Compound, Space group, System, Method, Remark, E_surf [J/m²]
W-Pt-Ni compound WPt2Ni, I4/mmm, "(1 0 0) slab, 3.8 Å film", DFT-HSE06, doubtful: it includes the strain energy of another functional's geometry, 2.5
Ta-Mo compound Ta3Mo, Immm, "(0 1 0) slab, 4.6 Å film", EAM (force field), -, 2.1
Ta4W, I4/m, "(100) surface, 10.9 Å film", DFT (LDA), doubtful: it includes the strain energy of another functional's geometry, 3.4
InGa2Al2P5, Cm, "(010) surface, 3.9 Å film", DFT-HSE06, -, 0.7
Ti-Pd compound TiPd, P2_1/m, "(0 1 0) slab, 11.3 Å film", DFT-PBEsol, -, 2.0
Sc-Cu-Al compound Sc3CuAl2, P4/mmm, "(1 0 1) slab, 12.3 Å film", SevenNet-0 (machine-learned potential), -, 1.5
Ag-Au-Cu-Sn compound AgAuCuSn, P2_1/m, "(0 0 1) slab, 10.4 Å film", PET-OMAD-S (machine-learned potential), -, 0.6
Nb4WGe3, I4/mcm, "(100) surface, 10.0 Å film", DFT-HSE06, doubtful: it includes the strain energy of another functional's geometry, 2.6
Sc-Zr-In compound ScZr2In3, Cmmm, "(1 0 0) slab, 13.2 Å film", DFT-HSE06, doubtful: it includes the strain energy of another functional's geometry, 1.3
calcium lanthanum oxide (CaLaO4), Cm, "(0 1 0) slab, 6.0 Å film", AM05, doubtful: it includes the strain energy of another functional's geometry, 0.8
Cd2HgSe2Te, P3m1, "(11-20) surface, 4.4 Å film", PET-OMAD-S (machine-learned potential), -, 0.2
Ni3Te2Se4, C2/m, "(0 1 0) slab, 5.5 Å film", DFT-PBEsol, -, 0.7
zirconium ruthenium silicide (Zr3Ru2Si4), C2/m, "(0 1 0) slab, 8.0 Å film", PET-MAD-S 1.6 (machine-learned potential), -, 2.2
YSc2CuAl3Ge2, Amm2, "(0 1 0) slab, 5.9 Å film", vdW-DF, doubtful: it includes the strain energy of another functional's geometry, 1.1
B2NP, Pmn2_1, "(1 0 0) slab, 4.3 Å film", PET-MAD-S 1.6 (machine-learned potential), -, 0.8
Sr-Cu compound SrCu3, R-3m, "(11-20) slab, 6.2 Å film", rev-vdW-DF2, doubtful: it includes the strain energy of another functional's geometry, 1.1